Simulation summary

Crystal	Space group	Method	Volume [Å³ per atom]
RbCs3Se2	P-4m2, tetragonal	optPBE-vdW	49.2